Mg₂VO₃ (space group No. 71) / r2SCAN+U / magnetic moment: 0.00 Bohr magnetons per atom
Sc₂PtSn₂ (space group No. 12) / r²SCAN / ωp: 2.60 eV / root-mean-square Fermi velocity: 2.87 ×10⁵ m/s / figure of merit ρ0λ: 23.6 ×10⁻¹⁶ Ω m² / ωp,min: 2.27 eV / plasma frequency along the direction where it is highest: 2.84 eV / resistivity scaling figure of merit ρλ for the best axis: 18.9 ×10⁻¹⁶ Ω m²
SrMgPdAg (space group R3m) / r²SCAN / Ag-site Vzz: 8.15 ×10²¹ V/m² / Ag quadrupolar asymmetry parameter ηQ: 0.00
ZrCoAl₂ (space group No. 62) / r²SCAN / closest Co–Al contact distance: 2.41 Å / closest Zr–Co contact distance: 2.59 Å
Sc₂PtAg (space group No. 123) / r²SCAN / energy width ΔE of the hyperbolic window: 0.00 eV / average imaginary part of the interband relative permittivity (800–2500 nm): 18
Au₇In₂SnBi₂ (space group No. 12) / r²SCAN / average Bader volume per Au atom: 22.9 Å^3 / average Bader volume per In atom: 22.3 Å^3 / average Bader volume per Sn atom: 17.8 Å^3 / average Bader volume per Bi atom: 27.8 Å^3
MgHfZr₆ (space group No. 123) / r²SCAN / B0: 86 GPa
β-Sn (space group I41/amd) / r²SCAN / modulus of elasticity in shear: 25.4 GPa / Young's modulus (Y): 66.0 GPa / Poisson coefficient: 0.30 / density ρ: 7.15 g/cm^3 / modulus of hydrostatic compression: 54.1 GPa / universal elastic anisotropy index: 0.27; vs experiment: shear modulus 20.6 GPa (β (tetragonal)), Young's modulus 45 GPa (293 K), Poisson's ratio 0.33 (293 K, annealed), density 7.31 g/cm³ (white, tetragonal, 298 K), bulk modulus 58.2 GPa (cast)
Sc4Zr3O12 (space group P1) / r²SCAN / B0: 193 GPa
Eu₃Sb₅O₁₂ (space group No. 217) / r²SCAN / Sb 5p electron count per atom (filled states): 1.6 / centre of gravity of the occupied Sb 5p states with respect to the top of the valence band: -3.39 eV / O 2p electron count per atom (filled states): 4.9 / centre of gravity of the occupied O 2p states with respect to the top of the valence band: -2.89 eV
Ho₃Ir (space group No. 62) / r²SCAN / Ho 5d electron count per atom (filled states): 2.0 / occupied Ho 5d band center relative to the Fermi level: -1.93 eV / Ir 5d electron count per atom (filled states): 8.1 / occupied Ir 5d band center relative to the Fermi level: -2.98 eV
Sr₂AgIn₄Ga₃ (space group No. 115) / r²SCAN / energy width ΔE of the hyperbolic window: 0.00 eV / average imaginary part of the interband relative permittivity (800–2500 nm): 28